First-principles data

Q: What does LAK on r²SCAN geometries give for an In atom (neighbours O at 2.16, 2.18, 2.18, 2.24, 2.24 and 2.26 Å; nearest metal Ga at 2.97 Å; 2.87 Å from the defect) at interstitial H (charge 0; as H on metal; nearest metals Zn at 1.8 Å, Zn at 2.4 Å, Ga at 2.4 Å, In at 2.5 Å and In at 2.9 Å) in amorphous InGaZnO4 (remark: a learned potential made the glass; the isotropic part lacks core polarization; this form is never the stable one in HSE06)?
A: The isotropic ¹¹⁵In hyperfine coupling is -41.8 MHz, the principal ¹¹⁵In hyperfine value (smallest in size) is -41.3 MHz, the principal ¹¹⁵In hyperfine value (middle in size) is -42.0 MHz and the principal ¹¹⁵In hyperfine value (largest in size) is -42.2 MHz.

Task: estimate the HSE06 on r²SCAN geometries result for an In atom (neighbours O at 2.06, 2.14, 2.15, 2.16 and 2.36 Å; nearest metal Zn at 2.99 Å; 5.03 Å from the defect) at an O vacancy (charge +1; the missing O was bonded to 4 Zn; nearest metals Zn at 1.9 Å, Zn at 2.1 Å, Zn at 2.3 Å, Zn at 3.1 Å and In at 3.5 Å) in amorphous indium gallium zinc oxide with an atomic ratio of In:Ga:Zn = 1:1:4 (remark: not checked against measurements; a learned potential made the glass; this method's Ga and In couplings were 30 to 70% too small in two measured radicals; the isotropic part lacks core polarization; this form is never the stable one in HSE06).
Answer: isotropic ¹¹⁵In hyperfine coupling 54.8 MHz, principal ¹¹⁵In hyperfine value (smallest in size) 53.5 MHz, principal ¹¹⁵In hyperfine value (middle in size) 53.8 MHz and principal ¹¹⁵In hyperfine value (largest in size) 57.1 MHz

Task: estimate the DFT (r2SCAN) result for an In atom (neighbours O at 2.07, 2.09, 2.10, 2.17 and 2.38 Å; nearest metal Ga at 3.17 Å; 2.52 Å from the defect) at an O vacancy (charge +1; the missing O was bonded to 2 In and 2 Zn; nearest metals Zn at 1.9 Å, Zn at 2.0 Å, In at 2.4 Å, In at 2.5 Å and Ga at 3.3 Å) in amorphous indium gallium zinc oxide with an atomic ratio of In:Ga:Zn = 2:1:1 (remark: not checked against measurements; a learned potential made the glass; it may ionize in a larger cell; this method's Ga and In couplings were 30 to 70% too small in two measured radicals; the isotropic part lacks core polarization; this form is never the stable one in HSE06).
Answer: isotropic ¹¹⁵In hyperfine coupling 214 MHz, principal ¹¹⁵In hyperfine value (smallest in size) 213 MHz, principal ¹¹⁵In hyperfine value (middle in size) 213 MHz and principal ¹¹⁵In hyperfine value (largest in size) 217 MHz

Task: estimate the LAK on r²SCAN geometries result for an In atom (neighbours O at 2.02, 2.03, 2.09 and 2.13 Å; nearest metal Zn at 3.19 Å; 5.48 Å from the defect) at an O vacancy holding one H (charge 0; as H on metal; the missing O was bonded to 1 Ga and 3 Zn; nearest metals Zn at 1.8 Å, Ga at 1.8 Å, Zn at 2.9 Å, Zn at 3.4 Å and Zn at 3.4 Å) in amorphous indium gallium zinc oxide with an atomic ratio of In:Ga:Zn = 1:1:2 (remark: not checked against measurements; a learned potential made the glass; the isotropic part lacks core polarization; this form is never the stable one in HSE06).
Answer: isotropic ¹¹⁵In hyperfine coupling 38.4 MHz, principal ¹¹⁵In hyperfine value (smallest in size) 36.4 MHz, principal ¹¹⁵In hyperfine value (middle in size) 36.7 MHz and principal ¹¹⁵In hyperfine value (largest in size) 42.1 MHz

Task: estimate the HSE06 on r²SCAN geometries result for an In atom (neighbours O at 2.10, 2.10, 2.10, 2.13 and 2.24 Å; nearest metal Zn at 3.10 Å; 4.71 Å from the defect) at an O vacancy (charge +1; the missing O was bonded to 2 In and 1 Ga; nearest metals Ga at 1.7 Å, In at 2.1 Å, In at 2.4 Å, Ga at 3.4 Å and Zn at 3.5 Å) in amorphous indium gallium zinc oxide with an atomic ratio of In:Ga:Zn = 3:1:2 (remark: not checked against measurements; a learned potential made the glass; this method's Ga and In couplings were 30 to 70% too small in two measured radicals; the isotropic part lacks core polarization; this form is never the stable one in HSE06).
Answer: isotropic ¹¹⁵In hyperfine coupling 110 MHz, principal ¹¹⁵In hyperfine value (smallest in size) 105 MHz, principal ¹¹⁵In hyperfine value (middle in size) 105 MHz and principal ¹¹⁵In hyperfine value (largest in size) 120 MHz

Q: What does DFT (r2SCAN) give for an In atom (neighbours O at 2.11, 2.14, 2.16, 2.20, 2.26 and 2.28 Å; nearest metal Zn at 2.90 Å; 5.02 Å from the defect) at an O vacancy (charge +1; the missing O was bonded to 1 In, 1 Ga and 1 Zn; nearest metals Zn at 1.7 Å, Ga at 1.9 Å, In at 2.7 Å, Zn at 3.3 Å and Zn at 3.3 Å) in amorphous indium gallium zinc oxide with an atomic ratio of In:Ga:Zn = 5:1:6 (remark: not checked against measurements; a learned potential made the glass; it may ionize in a larger cell; this method's Ga and In couplings were 30 to 70% too small in two measured radicals; the isotropic part lacks core polarization; this form is never the stable one in HSE06)?
A: The isotropic ¹¹⁵In hyperfine coupling is 91.9 MHz, the principal ¹¹⁵In hyperfine value (smallest in size) is 87.8 MHz, the principal ¹¹⁵In hyperfine value (middle in size) is 88.2 MHz and the principal ¹¹⁵In hyperfine value (largest in size) is 99.7 MHz.

Task: estimate the DFT (r2SCAN) result for an In atom (neighbours O at 2.09, 2.14, 2.21, 2.22, 2.23 and 2.33 Å; nearest metal Zn at 3.05 Å; 3.71 Å from the defect) at interstitial H (charge 0; as H on metal; nearest metals Zn at 1.7 Å, In at 2.2 Å, Zn at 2.3 Å, Zn at 2.7 Å and In at 3.2 Å) in amorphous ternary oxide containing indium and zinc in a mole ratio of 1 to 2 (remark: a learned potential made the glass; the structure isn't a minimum in HSE06; this method's Ga and In couplings were 30 to 70% too small in two measured radicals; the isotropic part lacks core polarization; this form is never the stable one in HSE06).
Answer: isotropic ¹¹⁵In hyperfine coupling -36.7 MHz, principal ¹¹⁵In hyperfine value (smallest in size) -36.2 MHz, principal ¹¹⁵In hyperfine value (middle in size) -36.7 MHz and principal ¹¹⁵In hyperfine value (largest in size) -37.0 MHz

Q: What does HSE06 on r²SCAN geometries give for an In atom (neighbours O at 2.06, 2.11, 2.12, 2.28 and 2.37 Å; nearest metal In at 3.20 Å; 2.33 Å from the defect) at an O vacancy (charge +1; the missing O was bonded to 2 In and 1 Ga; nearest metals In at 2.1 Å, In at 2.3 Å, Ga at 3.3 Å, In at 3.4 Å and In at 3.6 Å) in amorphous ternary oxide containing indium and gallium in a mole ratio of 1 to 1 (remark: not checked against measurements; a learned potential made the glass; it may ionize in a larger cell; this method's Ga and In couplings were 30 to 70% too small in two measured radicals; the isotropic part lacks core polarization; this form is never the stable one in HSE06)?
A: The isotropic ¹¹⁵In hyperfine coupling is 508 MHz, the principal ¹¹⁵In hyperfine value (smallest in size) is 499 MHz, the principal ¹¹⁵In hyperfine value (middle in size) is 500 MHz and the principal ¹¹⁵In hyperfine value (largest in size) is 526 MHz.

Q: What does HSE06 on r²SCAN geometries give for an In atom (neighbours O at 2.05, 2.13, 2.20 and 2.23 Å; nearest metal Zn at 2.82 Å; 2.13 Å from the defect) with the most spin in its sphere at an O vacancy holding one H (charge 0; as H on metal; the missing O was bonded to 2 In and 1 Zn; nearest metals Zn at 1.8 Å, In at 2.1 Å, In at 2.4 Å, Zn at 2.9 Å and Ga at 3.6 Å) in amorphous indium gallium zinc oxide with an atomic ratio of In:Ga:Zn = 2:1:2 (remark: not checked against measurements; a learned potential made the glass; this method's Ga and In couplings were 30 to 70% too small in two measured radicals; the isotropic part lacks core polarization; this form is never the stable one in HSE06)?
A: The isotropic ¹¹⁵In hyperfine coupling is 3212 MHz, the principal ¹¹⁵In hyperfine value (smallest in size) is 3112 MHz, the principal ¹¹⁵In hyperfine value (middle in size) is 3120 MHz and the principal ¹¹⁵In hyperfine value (largest in size) is 3404 MHz.

Q: What does HSE06 on r²SCAN geometries give for an In atom (neighbours O at 2.07, 2.18, 2.18, 2.20 and 2.57 Å; H at 1.92 Å; nearest metal In at 3.20 Å; 1.92 Å from the defect) at an O vacancy holding two H (charge +1; as two H on metals; the missing O was bonded to 2 In and 2 Zn; nearest metals Zn at 2.1 Å, In at 2.3 Å, In at 2.5 Å, In at 3.0 Å and Zn at 3.3 Å) in amorphous In-Zn oxide (In:Zn = 2:1) (remark: a learned potential made the glass; the structure isn't a minimum in HSE06; this method's Ga and In couplings were 30 to 70% too small in two measured radicals; the isotropic part lacks core polarization; this form is never the stable one in HSE06)?
A: The isotropic ¹¹⁵In hyperfine coupling is -145 MHz, the principal ¹¹⁵In hyperfine value (smallest in size) is -124 MHz, the principal ¹¹⁵In hyperfine value (middle in size) is -154 MHz and the principal ¹¹⁵In hyperfine value (largest in size) is -158 MHz.

Q: What does LAK on r²SCAN geometries give for an In atom (neighbours O at 2.07, 2.10, 2.11, 2.20 and 2.30 Å; nearest metal Ga at 3.10 Å; 2.27 Å from the defect) at an O vacancy (charge +1; the missing O was bonded to 1 In and 2 Ga; nearest metals Ga at 1.8 Å, Ga at 2.0 Å, In at 2.3 Å, In at 3.3 Å and Ga at 3.5 Å) in amorphous ternary oxide containing indium and gallium in a mole ratio of 1 to 2 (remark: not checked against measurements; a learned potential made the glass; it may ionize in a larger cell; the isotropic part lacks core polarization; this form is never the stable one in HSE06)?
A: The isotropic ¹¹⁵In hyperfine coupling is 162 MHz, the principal ¹¹⁵In hyperfine value (smallest in size) is 156 MHz, the principal ¹¹⁵In hyperfine value (middle in size) is 156 MHz and the principal ¹¹⁵In hyperfine value (largest in size) is 175 MHz.

Task: estimate the LAK on r²SCAN geometries result for an In atom (neighbours O at 2.11, 2.11, 2.11, 2.23, 2.26 and 2.30 Å; nearest metal Ga at 3.02 Å; 5.13 Å from the defect) at an O vacancy (charge +1; the missing O was bonded to 2 In and 1 Ga; nearest metals Ga at 2.0 Å, In at 2.3 Å, In at 2.7 Å, Zn at 3.6 Å and Ga at 3.8 Å) in amorphous indium gallium zinc oxide with an atomic ratio of In:Ga:Zn = 10:1:1 (remark: not checked against measurements; a learned potential made the glass; the isotropic part lacks core polarization; this form is never the stable one in HSE06).
Answer: isotropic ¹¹⁵In hyperfine coupling 51.3 MHz, principal ¹¹⁵In hyperfine value (smallest in size) 48.2 MHz, principal ¹¹⁵In hyperfine value (middle in size) 48.5 MHz and principal ¹¹⁵In hyperfine value (largest in size) 57.2 MHz

Task: estimate the HSE06 on r²SCAN geometries result for an In atom (neighbours O at 2.10, 2.12, 2.15, 2.17, 2.25 and 2.32 Å; nearest metal Ga at 2.91 Å; 5.04 Å from the defect) at an O vacancy (charge +1; the missing O was bonded to 1 In, 1 Ga and 1 Zn; nearest metals Zn at 1.7 Å, Ga at 1.9 Å, In at 2.6 Å, Ga at 3.0 Å and Ga at 3.0 Å) in amorphous indium gallium zinc oxide with an atomic ratio of In:Ga:Zn = 1:3:2 (remark: not checked against measurements; a learned potential made the glass; this method's Ga and In couplings were 30 to 70% too small in two measured radicals; the isotropic part lacks core polarization; this form is never the stable one in HSE06).
Answer: isotropic ¹¹⁵In hyperfine coupling 60.9 MHz, principal ¹¹⁵In hyperfine value (smallest in size) 58.5 MHz, principal ¹¹⁵In hyperfine value (middle in size) 58.6 MHz and principal ¹¹⁵In hyperfine value (largest in size) 65.5 MHz

Q: What does DFT (r2SCAN) give for an In atom (neighbours O at 2.09, 2.12, 2.16, 2.23 and 2.24 Å; nearest metal Ga at 3.16 Å; 4.3 Å from the defect) at an O vacancy (charge +1; the missing O was bonded to 1 In and 2 Ga; nearest metals Ga at 1.8 Å, Ga at 2.1 Å, In at 2.3 Å, In at 3.1 Å and In at 3.5 Å) in amorphous ternary oxide containing indium and gallium in a mole ratio of 2 to 1 (remark: not checked against measurements; a learned potential made the glass; it may ionize in a larger cell; this method's Ga and In couplings were 30 to 70% too small in two measured radicals; the isotropic part lacks core polarization; this form is never the stable one in HSE06)?
A: The isotropic ¹¹⁵In hyperfine coupling is 108 MHz, the principal ¹¹⁵In hyperfine value (smallest in size) is 107 MHz, the principal ¹¹⁵In hyperfine value (middle in size) is 108 MHz and the principal ¹¹⁵In hyperfine value (largest in size) is 110 MHz.

Q: What does HSE06 on r²SCAN geometries give for an In atom (neighbours O at 2.08, 2.12, 2.23, 2.26, 2.27 and 2.31 Å; nearest metal In at 3.21 Å; 5.44 Å from the defect) at an O vacancy (charge +1; the missing O was bonded to 3 In and 1 Ga; nearest metals In at 2.1 Å, In at 2.1 Å, Ga at 2.4 Å, In at 2.6 Å and In at 3.6 Å) in amorphous ternary oxide containing indium and gallium in a mole ratio of 3 to 1 (remark: not checked against measurements; a learned potential made the glass; it may ionize in a larger cell; this method's Ga and In couplings were 30 to 70% too small in two measured radicals; the isotropic part lacks core polarization; this form is never the stable one in HSE06)?
A: The isotropic ¹¹⁵In hyperfine coupling is 77.8 MHz, the principal ¹¹⁵In hyperfine value (smallest in size) is 76.2 MHz, the principal ¹¹⁵In hyperfine value (middle in size) is 76.4 MHz and the principal ¹¹⁵In hyperfine value (largest in size) is 80.8 MHz.

Task: estimate the LAK on r²SCAN geometries result for an In atom (neighbours O at 2.06, 2.13 and 2.17 Å; nearest metal Zn at 2.71 Å; 2.14 Å from the defect) with the most spin in its sphere at an O vacancy holding one H (charge 0; as H on metal; the missing O was bonded to 2 In, 1 Ga and 1 Zn; nearest metals Ga at 2.0 Å, In at 2.1 Å, In at 2.2 Å, Zn at 2.4 Å and In at 3.4 Å) in amorphous In-Ga-Zn oxide (In:Ga:Zn = 5:1:3) (remark: not checked against measurements; a learned potential made the glass; the isotropic part lacks core polarization; this form is never the stable one in HSE06).
Answer: isotropic ¹¹⁵In hyperfine coupling 5605 MHz, principal ¹¹⁵In hyperfine value (smallest in size) 5492 MHz, principal ¹¹⁵In hyperfine value (middle in size) 5494 MHz and principal ¹¹⁵In hyperfine value (largest in size) 5830 MHz

Q: What does HSE06 on r²SCAN geometries give for an In atom (neighbours O at 2.03, 2.11, 2.13 and 2.18 Å; nearest metal In at 3.23 Å; 2.34 Å from the defect) at an O vacancy (charge +1; the missing O was bonded to 3 In; nearest metals In at 2.0 Å, In at 2.0 Å, In at 2.3 Å, Zn at 3.4 Å and Zn at 3.5 Å) in amorphous ternary oxide containing indium and zinc in a mole ratio of 5 to 1 (remark: not checked against measurements; a learned potential made the glass; it may ionize in a larger cell; this method's Ga and In couplings were 30 to 70% too small in two measured radicals; the isotropic part lacks core polarization; this form is never the stable one in HSE06)?
A: The isotropic ¹¹⁵In hyperfine coupling is 461 MHz, the principal ¹¹⁵In hyperfine value (smallest in size) is 451 MHz, the principal ¹¹⁵In hyperfine value (middle in size) is 452 MHz and the principal ¹¹⁵In hyperfine value (largest in size) is 480 MHz.

Task: estimate the LAK on r²SCAN geometries result for an In atom (neighbours O at 2.03, 2.12, 2.19 and 2.20 Å; nearest metal Ga at 3.16 Å; 3.3 Å from the defect) with the most spin in its sphere at an O vacancy holding one H (charge 0; as H on metal; the missing O was bonded to 1 In and 2 Ga; nearest metals Ga at 1.9 Å, In at 2.1 Å, Ga at 2.6 Å, Zn at 2.7 Å and In at 3.3 Å) in amorphous indium gallium zinc oxide with an atomic ratio of In:Ga:Zn = 1:2:1 (remark: not checked against measurements; a learned potential made the glass; the isotropic part lacks core polarization; this form is never the stable one in HSE06).
Answer: isotropic ¹¹⁵In hyperfine coupling 2115 MHz, principal ¹¹⁵In hyperfine value (smallest in size) 2023 MHz, principal ¹¹⁵In hyperfine value (middle in size) 2024 MHz and principal ¹¹⁵In hyperfine value (largest in size) 2296 MHz

Q: What does DFT (r2SCAN) give for an In atom (neighbours O at 2.05, 2.08, 2.11, 2.19 and 2.27 Å; nearest metal Ga at 2.92 Å; 3.87 Å from the defect) at an O vacancy (charge +1; the missing O was bonded to 3 Ga; nearest metals Ga at 1.8 Å, Ga at 2.0 Å, Ga at 2.2 Å, Ga at 3.1 Å and Zn at 3.1 Å) in amorphous indium gallium zinc oxide with an atomic ratio of In:Ga:Zn = 1:4:1 (remark: not checked against measurements; a learned potential made the glass; it may ionize in a larger cell; this method's Ga and In couplings were 30 to 70% too small in two measured radicals; the isotropic part lacks core polarization; this form is never the stable one in HSE06)?
A: The isotropic ¹¹⁵In hyperfine coupling is 212 MHz, the principal ¹¹⁵In hyperfine value (smallest in size) is 210 MHz, the principal ¹¹⁵In hyperfine value (middle in size) is 210 MHz and the principal ¹¹⁵In hyperfine value (largest in size) is 217 MHz.

Q: What does DFT (r2SCAN) give for an In atom (neighbours O at 2.10, 2.12, 2.18, 2.20, 2.26 and 2.38 Å; nearest metal Ga at 2.95 Å; 4.54 Å from the defect) at an O vacancy holding one H (charge 0; as H on metal; the missing O was bonded to 3 Ga; nearest metals Ga at 1.7 Å, Ga at 1.8 Å, Ga at 2.2 Å, Ga at 3.4 Å and Ga at 3.5 Å) in amorphous ternary oxide containing indium and gallium in a mole ratio of 1 to 5 (remark: not checked against measurements; a learned potential made the glass; it may ionize in a larger cell; this method's Ga and In couplings were 30 to 70% too small in two measured radicals; the isotropic part lacks core polarization; this form is never the stable one in HSE06)?
A: The isotropic ¹¹⁵In hyperfine coupling is 104 MHz, the principal ¹¹⁵In hyperfine value (smallest in size) is 104 MHz, the principal ¹¹⁵In hyperfine value (middle in size) is 104 MHz and the principal ¹¹⁵In hyperfine value (largest in size) is 106 MHz.

Q: What does HSE06 on r²SCAN geometries give for an In atom (neighbours O at 2.03, 2.12, 2.13, 2.18 and 2.29 Å; nearest metal Ga at 3.13 Å; 4.57 Å from the defect) at an O vacancy holding one H (charge 0; as H on metal; the missing O was bonded to 2 In and 1 Ga; nearest metals Ga at 1.9 Å, In at 2.0 Å, In at 2.3 Å, Ga at 3.3 Å and Zn at 3.4 Å) in amorphous indium gallium zinc oxide with an atomic ratio of In:Ga:Zn = 3:2:1 (remark: not checked against measurements; a learned potential made the glass; it may ionize in a larger cell; this method's Ga and In couplings were 30 to 70% too small in two measured radicals; the isotropic part lacks core polarization; this form is never the stable one in HSE06)?
A: The isotropic ¹¹⁵In hyperfine coupling is 87.0 MHz, the principal ¹¹⁵In hyperfine value (smallest in size) is 84.0 MHz, the principal ¹¹⁵In hyperfine value (middle in size) is 85.0 MHz and the principal ¹¹⁵In hyperfine value (largest in size) is 93.0 MHz.